When diffusive transport of silicon along the Σ3[11̄0](111) symmetric tilt GB in tungsten (bcc) is calculated with DFT-r2SCAN (remark: this method missed its lab check), the energy barrier for Si interstitial or interstitialcy migration along [11̄0] is 2.43 eV and the energy barrier for Si interstitial or interstitialcy migration along [112̄] is 2.43 eV.